Computed values

## GdNiP₂ [P4/nmm, #129]
r2SCAN results
magnetic moment: 1.84 μ_B/atom

## V3Cr2 [R-3m]
LAK results
density of states within about 0.2 eV of the Fermi energy: 0.886 states/eV per atom

## Ti₆IrPt [Pm3̄, #200]
r2SCAN results
density of states within about 0.2 eV of the Fermi energy: 1.243 states/eV per atom

## C₄Br₂F₆Te [C2/c, #15]
r2SCAN+rVV10 results
directionally averaged hole effective mass (harmonic mean): 2.248 m₀

## oxide argyrodite Li₆PO₅Br, +1% (001) biaxial strain
HSE06 results
mass density: 2.692 g/cm3
nearest-neighbor distance averaged over all atoms: 1.858 Å
smallest first-neighbour distance of lithium: 1.926 Å
longest Li–neighbour distance in the first coordination sphere: 1.974 Å
ε_zz (z normal to the (001) plane): -0.740 %

## Sr₂Rh₄CuSb₃ [P4̄m2, #115]
LDA results
remark: doubtful: it includes the strain energy of another functional's geometry
E_form: -0.58 eV per atom

## BiSb₃S₃ [R3̄m, #166], +2% (0001) biaxial strain
HSE06+D3(BJ) results
density of states within about 0.4 eV of the Fermi energy: 0.078 states/eV per atom

## rocksalt ZnS
PBEsol results
density of states within about 0.2 eV of the Fermi energy: 0.249 states/eV per atom
average Fermi velocity: 3.600 10⁵ m/s
energy difference ΔE with respect to the P63mc phase: 270.5 meV atom⁻¹

## CrMoF₆ [R3̄, #148]
v2-sregTM results
largest on-site spin moment: 2.956 μ_B

## BeZnSe2 [Cm], +1.6% uniaxial strain along [010]
PET-OMat-S (machine-learned potential) results
E(ε) − E(0): 1.449 meV atom⁻¹
tension-positive uniaxial stress: 1.438 GPa

## CuSiO3 [Pmma], -1.6% biaxial strain in the (001) plane
PBEsol+D3(BJ) results
remark: not the ground state
magnetic moment: 0.20 μ_B/atom

## HfRh₅ [Cmmm, #65], -1% (001) biaxial strain
PET-OMAD-S (machine-learned potential) results
E(ε) − E(0): 3.346 meV atom⁻¹
avg. in-plane stress (+ = tension): -3.784 GPa

## LaCuCdAs₂ [P3m1, #156]
PET-OMAD-S (machine-learned potential) results
softest optical mode frequency at q = 0 (negative if unstable): 57.37 1/cm

## MgPd₂Ag [Fm3̄m, #225]
HSE06 results
density of states within about 0.2 eV of the Fermi energy: 0.145 states/eV per atom

## PbSiGe₂ [Amm2, #38]
PBEsol results
volume: 26.0 Å^3/atom

## C18H16O2 [P21/c]
HSE06+D3(BJ) results
calculated minimum direct band gap: 3.569 eV